{"formula": "orthorhombic TeS", "sg": "P212121", "case": "neutral S antisite on the Te site (S_Te) (site 2 of 2), 32-atom cell, S-rich", "xc": "r2SCAN+D3(BJ)", "E_f [eV]": -0.1}